Computed values

Calculations on Hf2Zr2WC5 [No. 12] with r2SCAN yield a ΔEf of -0.8 eV atom⁻¹. Calculations on the (100) surface of CaTb2S4 [I-42d] with r2SCAN yield a γ_surf of 0.8 J/m².